{"formula": "bare Mo(110) versus amorphous SiO2 with 4.1 OH per nm²", "case": "initial uptake of bis(ethylbenzene)molybdenum after the inhibitor pyridine (100 Pa; a full layer wherever it stays), precursor at 10 Pa", "xc": "transition-state theory on r2SCAN+rVV10 (no better than guessing on published processes)", "remark": "this method missed its lab check on sticking probabilities; first steps on ideal surfaces, not a film's selectivity; one patch of a glass that a learned potential made; the limits are for a further step that takes 1 s or no time; the slab has a lower form; this approach missed its lab check on selectivity; uptake on Mo(110) may be too high; uptake on SiO2 is rough", "lower bound on log10 of the ratio of uptake rates, Mo(110) to SiO2, at 150 °C": -11.8, "lower bound on log10 of the ratio of uptake rates, Mo(110) to SiO2, at 250 °C": -9.6, "lower bound on log10 of the ratio of uptake rates, Mo(110) to SiO2, at 350 °C": -8.1, "upper bound on log10 of the uptake-rate ratio, Mo(110) to SiO2, at 150 °C": -10.3, "upper bound on log10 of the uptake-rate ratio, Mo(110) to SiO2, at 250 °C": -5.8, "upper bound on log10 of the uptake-rate ratio, Mo(110) to SiO2, at 350 °C": -2.7}